DFT results

Pd2ZnIn (space group P4/mmm), Mg substituting for In, 1 in 8; GAM (remark: doubtful: it includes the strain energy of another functional's geometry); ΔE_sub: -0.12 eV